DFT results

LaMg2Ga6 (space group P6/mmm) / r²SCAN / color coordinate L* 80 / a* 0.00 / CIELAB b* -3 / C* (CIELAB color) 3
Mg4NiAu2 (space group R-3m) / r²SCAN / color coordinate L* 83 / a* 5 / CIELAB b* -3 / C* (CIELAB color) 6
IrY2 (space group No. 62) / r²SCAN / color coordinate L* 74 / a* 1 / CIELAB b* 2 / C* (CIELAB color) 2
Ir5NiRh6 (space group No. 65) / r²SCAN / color coordinate L* 91 / a* -1 / CIELAB b* 2 / C* (CIELAB color) 2
Sc2ZrPd4Si4 (space group Immm) / r²SCAN / color coordinate L* 75 / a* 1 / CIELAB b* 2 / C* (CIELAB color) 2
AuSc3Zn2 (space group No. 123) / r²SCAN / color coordinate L* 73 / a* 1 / CIELAB b* 6 / C* (CIELAB color) 6
Hf6Sn2As (space group P-62m) / r²SCAN / color coordinate L* 81 / a* -7 / CIELAB b* 13 / C* (CIELAB color) 15
Ag6CaY (space group No. 200) / r²SCAN / color coordinate L* 84 / a* -4 / CIELAB b* 9 / C* (CIELAB color) 10
Fe2NiAu (space group P4/mmm) / r²SCAN / color coordinate L* 82 / a* 1 / CIELAB b* 2 / C* (CIELAB color) 3
LaSrZn2 (space group No. 123) / r²SCAN / color coordinate L* 84 / a* -8 / CIELAB b* 8 / C* (CIELAB color) 11
Ag5AuSc6 (space group No. 65) / r²SCAN / color coordinate L* 64 / a* 12 / CIELAB b* -3 / C* (CIELAB color) 12
Ca2Ga2Zn (space group No. 12) / r²SCAN / color coordinate L* 80 / a* -2 / CIELAB b* 5 / C* (CIELAB color) 5